Computed values

Task: estimate the vdW-DF-cx result for a B_C center in carborundum [I-4m2] (+1% (001) epitaxial strain, dopant fraction 1/27) (remark: doubtful: it includes the strain energy of another functional's geometry).
Answer: substitution energy E_sub 2.3 eV

Q: What does DFT (PBEsol) give for a P_O center in SrPd3O4 [Pm-3n] (substituted fraction x = 1/16)?
A: The substitution energy E_sub is 2.8 eV.

Task: estimate the BLYP result for a N_C center (site 4 of 4) in VSi3C4 [P3m1] (substituted fraction x = 1/16) (remark: doubtful: it includes the strain energy of another functional's geometry).
Answer: substitution energy E_sub -0.8 eV

Task: estimate the DFT (r2SCAN) result for a Fe_Co center in H4CoO2Cl2 [C2/m] (substituted fraction x = 1/4).
Answer: substitution energy E_sub -0.2 eV

Task: estimate the r²SCAN+SOC result for a Sr_Th center (14-fold site) in Th3Al2 [P4/mbm] (substituted fraction x = 1/18) (remark: doubtful: it includes the strain energy of another functional's geometry).
Answer: substitution energy E_sub 0.8 eV

Task: estimate the rev-vdW-DF2 result for an As_S center (site 4 of 4) in MoSSe [Cm] (substituted fraction x = 1/8) (remark: doubtful: it includes the strain energy of another functional's geometry).
Answer: substitution energy E_sub 2.0 eV

Task: estimate the DFT (PBEsol) result for Sb substituting for Si (site 2 of 2) in Sn2Si3Ge5 [I-4m2] (1 in 9).
Answer: substitution energy E_sub 0.6 eV

Q: What does DFT (PBEsol) give for Ag substituting for Mg (site 1 of 2) in MgS [P63mc] (1 in 16)?
A: The substitution energy E_sub is 3.8 eV.

Q: What does DFT (PBE) give for an As_Se center (site 3 of 4) in TaNbW2Se8 [Pmm2] (substituted fraction x = 1/16) (remark: doubtful: it includes the strain energy of another functional's geometry)?
A: The substitution energy E_sub is 1.7 eV.

Task: estimate the r²SCAN+D3(BJ)-ATM result for a Ga_Zn center (site 3 of 4) in MgZn7O8 [Amm2] (substituted fraction x = 1/14) (remark: doubtful: it includes the strain energy of another functional's geometry).
Answer: substitution energy E_sub 0.0 eV

Task: estimate the DFT (PBEsol) result for an As_Si center (next to 3 Ge, 5 Mo and 2 Si) in Mo3GeSi5 [Fmm2] (substituted fraction x = 1/15).
Answer: substitution energy E_sub 1.0 eV

Q: What does DFT (PBEsol) give for an In_Ti center in TiRuO4 [Cmmm] (substituted fraction x = 1/4) (remark: doubtful)?
A: The substitution energy E_sub is 5.0 eV.